Computed values

Task: estimate the r2SCAN result for hexagonal Ti3Ge2N2 (space group P63/mmc).
Answer: modulus of elasticity in shear 102 GPa and Young modulus 258 GPa

Q: What does r²SCAN+rVV10 give for KIr4Sb12 (space group Im-3)?
A: The density ρ is 9.19 g/cc, the energy of cohesion is 4.23 eV/atom and the total DOS at the Fermi energy is 0.475 per eV per atom.